Calculated properties

- zinc-blende InAs in F-43m, interstitial Al, charge +3: r²SCAN Al–As distance to the 4 nearest As neighbors 2.54 Å, Al–In distance to the 6 nearest In neighbors 3.26 Å